DFT results

Compound; Symmetry; System; Theory; Remark; Result
tetragonal AgCuIn2Te4; I-4; at p = 3 GPa; PET-OMat-S+D3(BJ) (machine-learned potential); without LO-TO splitting; highest Γ-point phonon frequency 195 cm-1
orthorhombic MoInO4; Cmmm; -; HSE06 hybrid DFT; -; formation energy from the elements -1.76 eV/atom